First-principles data

beta-trisilicon tetranitride, Si self-interstitial, charge -3, spin 1/2, about C3h symmetry, nucleus: N with 3 Si at 1.70 to 1.81 Å, 3.01 Å from the atom with the most spin, mean of 6 alike by HSE06 -> net p spin on the atom (in its PAW sphere) 0.018 electrons
amorphous Al2O3 with a surface OH density of 7.2 nm⁻², C atom (bonded to H, 2 C and Hf; one of 10 alike) of intact adsorbed HfCp2Cl2, surface concentration Γ = 0.90 nm⁻² by PBEsol ΔSCF on r2SCAN+rVV10 geometries (remark: not checked against measurements; one small patch, and a learned potential made the glass; the surface is metastable, as it has a lower form) -> core-level C 1s binding-energy shift (relative to C bonded to H, 2 C and Hf in gaseous HfCp2Cl2) -0.92 eV
polar Pca2₁ phase of ZrO2 with 6.25 cat.% Gd and compensating vacancies on 1.56% of O sites, biaxially strained (+3%) (001) film, single Zr30Gd2O63 SQS, coherent polarization reversal through the tetragonal structure by LDA (remark: not checked against measurements; the tetragonal structure is no minimum here, so the path may pass by others) -> switching barrier 20.2 meV per formula unit, energy of the reversed state relative to the start, with the dopants left in place 11.1 meV per formula unit, spontaneous polarization (half the charge switched along c) 42.3 μC/cm²
non-polar orthorhombic HfO2 (space group Pbcn) with substitutional tantalum at 12.5% of cation sites and charge-compensating vacancies at 3.12% of cation sites, fully relaxed Hf27Ta4O64 supercell, one special quasi-random structure by r2SCAN (remark: not checked against measurements) -> theoretical band gap (counting any defect levels) 4.59 eV